First-principles data

Compound  Space group  Case  Method  Remark  Result  experiment
orthorhombic Ag$_2$O$_4$Se(0 0 1) slab  Fddd  6.3 Å thick layer  HISS  -  calculated E$_g$^dir 4.042 eV  -
cubic CuMoTi$_2$  Fm-3m  neutral V$_{\mathrm{Cu}}$, 32-atom supercell  DFT (LDA)  -  average DOS within approximately ±0.4 eV of the Fermi level 0.814 states/eV per atom  -
orthorhombic K$_3$O$_4$Pt$_2$  Cmcm  neutral V$_{\mathrm{Pt}}$ (site 2 of 2), pure-element reservoirs, 36-atom supercell  DFT-HSE06  doubtful: it includes the strain energy of another functional's geometry  ΔE$_f$ 2.47 eV  -
orthorhombic S$_2$Sc$_3$Se(1 0 0) slab  Immm  5.5 Å thick layer  HSE12s  -  calculated E$_{gap}$ 0.00 eV  -
CdSn3Se4  P4/mmm  -  DFT-HSE06  -  calculated E$_{gap}$ 0.00 eV  -
rhombohedral PS$_2$Ti$_2$  R-3m  -  rVV10  -  minimum optical phonon frequency ω$_{min}$ at the Γ point (imaginary modes negative) 110.8 cm^-1  -
hexagonal ordered Ba$_{0.5}$Sr$_{0.5}$  P6$_3$/mmc  neutral N$_{\mathrm{i}}$, barium-rich, 36 atoms/cell  mBEEF  doubtful: it includes the strain energy of another functional's geometry  ΔE$_f$ -1.46 eV  -
ZrSnSe4  I-4  Sb substituting for Sn, 1 in 5  DFT-r2SCAN  -  ΔE$_{sub}$ 1.21 eV  -
monoclinic S$_7$SeTaW$_3$  Pm  neutral Cu$_{\mathrm{i}}$, pure-element reservoirs, 24-atom supercell  optB88-vdW  doubtful: it includes the strain energy of another functional's geometry  ΔE$_f$ 0.34 eV  -
zinc-blende CdSe  F-43m  Sb$_{\mathrm{Cd}}$, sublattice concentration 1/16  DFT-r2SCAN  -  cell parameter a 6.182 angstrom; average distance from the dopant site to its 4 nearest neighbors 2.808 angstrom; ΔV$_{atom}$/V$_{atom}$ 2.379 %  -
monoclinic ordered In$_{0.375}$Ga$_{0.375}$Al$_{0.25}$As  Cm  Si$_{\mathrm{Al}}$ (site 1 of 2), sublattice concentration 1/6  DFT-HSE06  -  calculated largest energy gap near the Fermi level 0.561 eV; calculated highest occupied to lowest unoccupied eigenvalue gap 0.000 eV  -
ScAu2AgGa2  P-3m1  (11-20) surface, 4.4 Å film  DFT (LDA)  doubtful: it includes the strain energy of another functional's geometry  surface energy γ 1.31 J/m^2  -
tetragonal Al$_3$AsSb$_2$(1 0 0) slab  I-4m2  8.5 Å thick layer  HISS  -  calculated E$_g$^dir 1.942 eV  -
Hf2Co3Si4  P21/c  (001) surface, 4.8 Å film  DFT-HSE06  doubtful: it includes the strain energy of another functional's geometry  surface energy γ 2.45 J/m^2  -
rhombohedral Al$_6$As$_7$Ga  R3  Se$_{\mathrm{As}}$ (site 1 of 3), sublattice concentration 1/28  DFT-PBEsol  doubtful  ΔE$_{sub}$ 0.23 eV  -
orthorhombic AgCa$_2$N  Cmcm  -  DFT-HSE06  doubtful: it includes the strain energy of another functional's geometry  E$_f$ -0.58 eV/atom  -
Cs3RbBr4  I4/mmm  neutral Br interstitial, 32-atom cell  DFT-r2SCAN  -  displacement d$_{max}$ of the most displaced host atom 0.690 angstrom  -
Tl3CoCl5  I4/mcm  neutral Tl vacancy (10-fold site), 36-atom cell  DFT-HSE06  -  net spin magnetisation per cell 13 μB  -
monoclinic ClCsO$_2$Rb  Cm  -  mBEEF  doubtful: it includes the strain energy of another functional's geometry  E$_f$ -1.42 eV/atom  -
monoclinic Ag$_4$Al$_3$(0 1 0) slab  Cm  7.4 Å thick layer  mBEEF  -  workfunction 4.22 eV  -
O1-NiO2  P-3m1  Na substituting for Ni, 1 in 9  rVV10  -  net spin magnetisation per cell 3 μB; maximum spin magnetic moment on a single atom 0.345 μB  -
SSb$_2$Te$_2$  -  neutral V$_{\mathrm{S}}$ (6-fold site) in a sheet, 40-atom supercell  DFT-HSE06  doubtful: the cells may differ in a second way, such as a distortion that only some of them made, so their differences needn't come from the stated change  ionization energy 5.64 eV  -
cubic ClTl(0 0 1) slab  Fm-3m  9.5 Å thick layer  GW (G0W0@r2SCAN)  -  calculated E$_{gap}$ 4.99 eV  bulk ClTl (Pm-3m): band gap = 3.22 eV (indirect)
HfTiN  C2/m  -  DFT-r2SCAN  -  cell parameter a 11.09 angstrom; unit cell dimension b 3.133 angstrom; lattice parameter c 5.334 angstrom  -